Computed values

We ran r2SCAN on orthorhombic Mg<sub>5</sub>Ge<sub>2</sub>Bi<sub>2</sub> in Cmce, No. 64 and found that its Ge 4s electron count per atom (filled states) is 1.7, its centre of gravity of the occupied Ge 4s states with respect to the Fermi energy is -8.73 eV, its Ge 4p electron count per atom (filled states) is 4.0, its centre of gravity of the occupied Ge 4p states with respect to the Fermi energy is -2.91 eV, its Bi 6s electron count per atom (filled states) is 1.9 and its centre of gravity of the occupied Bi 6s states with respect to the Fermi energy is -11.09 eV.
When monoclinic AgGa<sub>11</sub>Sn in C2/m, No. 12 is calculated with r2SCAN, the Ag 4d electron count per atom (filled states) is 9.7, the centre of gravity of the occupied Ag 4d states with respect to the Fermi energy is -5.59 eV, the Ga 4s electron count per atom (filled states) is 1.2, the centre of gravity of the occupied Ga 4s states with respect to the Fermi energy is -5.53 eV, the Ga 4p electron count per atom (filled states) is 1.9 and the centre of gravity of the occupied Ga 4p states with respect to the Fermi energy is -4.16 eV.
We ran r2SCAN on cubic Ni<sub>2</sub>FeGa in Fm-3m, No. 225 and found that its Ni 3d electron count per atom (filled states) is 8.9, its centre of gravity of the occupied Ni 3d states with respect to the Fermi energy is -2.27 eV, its Fe 3d electron count per atom (filled states) is 6.6, its centre of gravity of the occupied Fe 3d states with respect to the Fermi energy is -3.55 eV, its Ga 4s electron count per atom (filled states) is 1.3 and its centre of gravity of the occupied Ga 4s states with respect to the Fermi energy is -7.88 eV.
When monoclinic C<sub>10</sub>H<sub>24</sub>Cl<sub>2</sub>GeP<sub>2</sub> in C2/c, No. 15 is calculated with r²SCAN+rVV10, the Ge 4s electron count per atom (filled states) is 1.8, the Ge 4s-band center vs. VBM (occupied states) is -5.49 eV, the Ge 4p electron count per atom (filled states) is 2.1, the C 2p electron count per atom (filled states) is 3.4, the P 3p electron count per atom (filled states) is 2.8 and the H 1s electron count per atom (filled states) is 0.7.
When orthorhombic Rb<sub>3</sub>In<sub>2</sub>Sb<sub>3</sub> in Cmcm, No. 63 is calculated with r²SCAN+rVV10, the Rb 4p electron count per atom (filled states) is 6.0, the Rb 4p-band center vs. VBM (occupied states) is -12.33 eV, the In 5s electron count per atom (filled states) is 1.2, the In 5s-band center vs. VBM (occupied states) is -5.85 eV, the In 5p electron count per atom (filled states) is 1.9 and the Sb 5s electron count per atom (filled states) is 1.6.
We ran r2SCAN on tetragonal Sc<sub>4</sub>Mg<sub>3</sub>Co in P4/mmm, No. 123 and found that its Sc 3d electron count per atom (filled states) is 2.1, its centre of gravity of the occupied Sc 3d states with respect to the Fermi energy is -1.25 eV, its Co 3d electron count per atom (filled states) is 7.8 and its centre of gravity of the occupied Co 3d states with respect to the Fermi energy is -2.16 eV.
When orthorhombic MnBC<sub>5</sub>O<sub>5</sub>Cl<sub>2</sub> in Fdd2, No. 43 is calculated with r²SCAN+U+rVV10, the Mn 3d electron count per atom (filled states) is 6.0, the Mn 3d-band center vs. VBM (occupied states) is -1.23 eV, the B 2p electron count per atom (filled states) is 1.6, the B 2p-band center vs. VBM (occupied states) is -2.95 eV, the C 2p electron count per atom (filled states) is 2.1 and the C 2p-band center vs. VBM (occupied states) is -5.15 eV.
We ran r2SCAN on hexagonal TiRhSn in P6<sub>3</sub>/mmc, No. 194 and found that its Sn 5p electron count per atom (filled states) is 2.9 and its centre of gravity of the occupied Sn 5p states with respect to the Fermi energy is -3.73 eV.
We ran r2SCAN on tetragonal Li<sub>2</sub>LaCeO<sub>2</sub>Se<sub>2</sub> in P4mm, No. 99 and found that its La 5d electron count per atom (filled states) is 1.2, its La 5d-band center vs. VBM (occupied states) is -4.85 eV, its La 4f electron count per atom (filled states) is 0.2, its La 4f-band center vs. VBM (occupied states) is -4.05 eV, its Ce 5d electron count per atom (filled states) is 1.2 and its Ce 5d-band center vs. VBM (occupied states) is -4.84 eV.
When tetragonal Cu<sub>8</sub>O<sub>7</sub> in I-4m2, No. 119 is calculated with r²SCAN+U, the Cu 3d electron count per atom (filled states) is 9.4, the centre of gravity of the occupied Cu 3d states with respect to the Fermi energy is -4.43 eV, the O 2p electron count per atom (filled states) is 5.1 and the centre of gravity of the occupied O 2p states with respect to the Fermi energy is -4.84 eV.
We ran r²SCAN+U on triclinic AgNi<sub>2</sub>TeO<sub>6</sub> in P1, No. 1 and found that its Te 5p electron count per atom (filled states) is 1.3, its Te 5p-band center vs. VBM (occupied states) is -6.23 eV, its O 2p electron count per atom (filled states) is 5.1 and its O 2p-band center vs. VBM (occupied states) is -3.57 eV.
We ran r2SCAN on CaCuSbSe3 in P21/m and found that its Cu 3d electron count per atom (filled states) is 9.8, its Cu 3d-band center vs. VBM (occupied states) is -2.09 eV, its Sb 5s electron count per atom (filled states) is 2.0, its Sb 5s-band center vs. VBM (occupied states) is -8.77 eV, its Sb 5p electron count per atom (filled states) is 2.4 and its Se 4p electron count per atom (filled states) is 4.9.